Compound	Symmetry	Functional	Result
MoMnAs₂	P2₁/m	r2SCAN meta-GGA	ρ 7.52 g cm⁻³; energy above the lowest-energy combination of other phases 11 meV/atom; energy of cohesion 4.02 eV/atom; density of states at the Fermi level 0.20 per eV per atom
Ca3Bi2Te6	R-3m	r2SCAN+rVV10	ρ 5.86 g cm⁻³; energy above the lowest-energy combination of other phases 15 meV/atom; energy of cohesion 3.57 eV/atom
Sc4As3	I-43d	r2SCAN meta-GGA	ρ 4.91 g cm⁻³; energy above the lowest-energy combination of other phases 46 meV/atom; energy of cohesion 4.89 eV/atom; density of states at the Fermi level 0.64 per eV per atom
Li2Ni3Zn4	P-3m1	r2SCAN meta-GGA	ρ 7.03 g cm⁻³; energy above the lowest-energy combination of other phases 40 meV/atom; energy of cohesion 2.74 eV/atom; density of states at the Fermi level 0.43 per eV per atom
Na₂UTe₂O₁₀	C2/m	r2SCAN+rVV10	ρ 5.70 g cm⁻³; energy above the lowest-energy combination of other phases 5 meV/atom; energy of cohesion 4.73 eV/atom
Ti₃NbIr₂	P4mm	r2SCAN meta-GGA	ρ 10.98 g cm⁻³; energy above the lowest-energy combination of other phases 64 meV/atom; energy of cohesion 6.46 eV/atom; density of states at the Fermi level 0.30 per eV per atom
KOs₂O₆	I4₁22	r2SCAN+rVV10	ρ 6.73 g cm⁻³; energy above the lowest-energy combination of other phases 42 meV/atom; energy of cohesion 5.24 eV/atom; density of states at the Fermi level 0.24 per eV per atom
MgAuO₂	Cmmm	r2SCAN meta-GGA	ρ 8.79 g cm⁻³; energy above the lowest-energy combination of other phases 68 meV/atom; energy of cohesion 4.19 eV/atom; density of states at the Fermi level 0.12 per eV per atom
Sr4Nb3O10	I4/mmm	r2SCAN+rVV10	ρ 5.65 g cm⁻³; energy above the lowest-energy combination of other phases 8 meV/atom; energy of cohesion 6.47 eV/atom; density of states at the Fermi level 0.24 per eV per atom
HfMoZn₄	F4̄3m	r2SCAN meta-GGA	ρ 10.07 g cm⁻³; energy above the lowest-energy combination of other phases -26 meV/atom; energy of cohesion 3.18 eV/atom; density of states at the Fermi level 0.41 per eV per atom
SrPdIn4	Cmcm	r2SCAN+rVV10	ρ 7.46 g cm⁻³; energy above the lowest-energy combination of other phases 0 meV/atom; energy of cohesion 3.39 eV/atom; density of states at the Fermi level 0.34 per eV per atom
Ca₂Mn₂Ni₁₅	R3̄m	r2SCAN meta-GGA	ρ 7.37 g cm⁻³; energy above the lowest-energy combination of other phases 34 meV/atom; energy of cohesion 4.33 eV/atom; density of states at the Fermi level 0.94 per eV per atom
AgZnGaS3	Cm	r2SCAN+rVV10	ρ 4.56 g cm⁻³; energy above the lowest-energy combination of other phases 22 meV/atom; energy of cohesion 3.57 eV/atom
Zr₆CuBi₂	P6̄2m	r2SCAN meta-GGA	ρ 8.45 g cm⁻³; energy above the lowest-energy combination of other phases -35 meV/atom; energy of cohesion 5.09 eV/atom; density of states at the Fermi level 0.76 per eV per atom
Sc₃TcGa₂	Cmmm	r2SCAN meta-GGA	ρ 5.70 g cm⁻³; energy above the lowest-energy combination of other phases 1 meV/atom; energy of cohesion 4.59 eV/atom; density of states at the Fermi level 0.51 per eV per atom
LiPuBi	P63/mmc	r2SCAN meta-GGA	ρ 10.09 g cm⁻³; energy above the lowest-energy combination of other phases -6 meV/atom; energy of cohesion 3.07 eV/atom; density of states at the Fermi level 1.01 per eV per atom